First-principles data

* SrCo₂GeN (No. 63): PBEsol elastic Debye temperature 453.4 K
* PbN3Br (P21/m): PBEsol elastic Debye temperature 227.0 K
* Pt₂Pd₈Bi (No. 12): PBEsol elastic Debye temperature 248.9 K
* Ni₃Cu₅ (No. 65): HSE06 elastic Debye temperature 323.1 K
* RbKAg2Cl6 (P-1): r2SCAN elastic Debye temperature 160.2 K
* Ti₃Pt₂PdZn₂Al (No. 38): PBEsol elastic Debye temperature 386.1 K
* Ag₂GeS₂Te (No. 36): PET-OMat-S (machine-learned potential) elastic Debye temperature 188.1 K
* Hf3CoGe2 (Pnma): PBEsol elastic Debye temperature 314.5 K
* K₃F₂Br (No. 71): PBEsol elastic Debye temperature 231.8 K
* SrPd₂As₃P (No. 44): r2SCAN elastic Debye temperature 229.5 K
* Al₂MoW₄ (No. 166): PET-OMat-S (machine-learned potential) elastic Debye temperature 323.2 K
* Ba₂Sb₂O₇ (No. 63): MACE-MPA-0 (machine-learned potential) elastic Debye temperature 349.2 K
* Rb2KTa2NbO9 (P3m1): r2SCAN elastic Debye temperature 311.7 K
* Ca₆SeTe₅ (No. 12): PET-MAD-S 1.6+D3(BJ) (machine-learned potential) elastic Debye temperature 270.6 K
* CuAuAg₃ (No. 15): EAM (force field) elastic Debye temperature 233.0 K
* K₂CdCl₄ (No. 12): PBEsol elastic Debye temperature 195.1 K